First-principles data

| Crystal | Case | Method | Remark | Nuclear quadrupole coupling constant C_Q of ¹⁷O [MHz] |
|---|---|---|---|---|
| a-InGaZnO4 model prepared by cooling at 3 K/ps | O atom (bonded to 1 In, 1 Ga and 2 Zn; 2.57 Å from the defect) at interstitial H (charge +1; as a hydroxyl; nearest metals In at 2.3 Å, Zn at 2.4 Å, Zn at 2.4 Å, Ga at 2.7 Å and In at 2.8 Å) | HSE06 on r²SCAN geometries | such values missed their lab check; a learned potential made the glass; includes a lasting rearrangement of the glass | -3.24 |